| Crystal | Symmetry | Theory | Magnitude of the Cr quadrupole coupling constant [MHz] | Highest ν_NQR(Cr) [MHz] | Electric field gradient V_zz at C [×10²¹ V/m²] | C-site field-gradient asymmetry parameter |
|---|---|---|---|---|---|---|
| BaCrC | P4/nmm | r2SCAN+rVV10 | 32.7 | 16.4 | 2.16 | 0.00 |